Calculated properties

MgInSiN3 (Cc) was studied in PET-MAD-S 1.6 (machine-learned potential), where its mean atomic volume equals 12.1 Å³/atom.
The (001) surface of Rb3Mn2Br7 (I4/mmm) (13.6 Å film) was studied in HLE16 (remark: not the ground state), where its valence band maximum below the vacuum level equals 6.79 eV.
Within r2SCAN+SOC, Nb-site W (3-fold site) in trigonal CuNb$_2$CS$_2$ (P3m1) (1 in 8) is found to have a substitutional energy of 2.03 eV.
Within HSE06 hybrid DFT, a (010) slab of monoclinic Sn$_2$Au$_3$Pd$_4$ (C2/m) (8.3 Å film) (remark: doubtful: it includes the strain energy of another functional's geometry) is found to have a surface formation energy of 1.09 J/m².